Computed values

Be2GaPN4 (space group I-4) by DFT-r2SCAN → net spin moment 0.00 Bohr magnetons per atom
Er6RuPd2 (space group P-62m) by DFT-r2SCAN (remark: 4f moments left out) → net spin moment 0.00 Bohr magnetons per atom